- V₄O₅ (#87), element: Li: DFT (r2SCAN) computed electronic band gap with the voids filled by Li atoms 0.00 eV